tetragonal CdSiP2 [I-42d, #122], uniaxial strain ε = +1% along [100] | PBEsol | E_strain 0.511 meV atom⁻¹ | uniaxial stress σ (positive in tension) 0.790 GPa
tetragonal Ca3Zn2Ga [P4/mmm, #123], (100) biaxial strain, ε = -0.5% | HISS | atomic volume 25.2 Å3/atom
hR24-WB3 | SevenNet-0 (machine-learned potential) | atomic volume 9.3 Å3/atom
pyrochlore Lu2V2O7 [Fd-3m, #227], under 12 GPa pressure | HSE06 | atomic volume 10.5 Å3/atom